Tl2Zr3OF12 (space group R-3m) / DFT-r2SCAN / vibrational free energy F_vib at T = 50 K: 50 meV atom⁻¹ / vibrational free energy F_vib at T = 100 K: 46 meV atom⁻¹ / vibrational free energy F_vib at T = 200 K: 32 meV atom⁻¹ / vibrational free energy F_vib at T = 298 K: 9 meV atom⁻¹ / vibrational free energy F_vib at T = 600 K: -101 meV atom⁻¹ / vibrational free energy F_vib at T = 1000 K: -305 meV atom⁻¹
AgBiO2 (space group No. 11) / r²SCAN+rVV10 / vibrational free energy F_vib at T = 50 K: 44 meV atom⁻¹ / vibrational free energy F_vib at T = 100 K: 39 meV atom⁻¹ / vibrational free energy F_vib at T = 200 K: 21 meV atom⁻¹ / vibrational free energy F_vib at T = 298 K: -7 meV atom⁻¹ / vibrational free energy F_vib at T = 600 K: -133 meV atom⁻¹ / vibrational free energy F_vib at T = 1000 K: -357 meV atom⁻¹